* ScRhSi in Pnma, no. 62: DFT (r2SCAN) bare Drude plasma energy 2.67 eV, smallest eigenvalue of the unscreened plasma frequency tensor 2.15 eV, energy of the lowest-lying plasmon 18.20 eV, solar energy absorption of an opaque layer 50 %, visible light transmittance of a 10 nm film 24 %, width of the hyperbolic frequency range 0.00 eV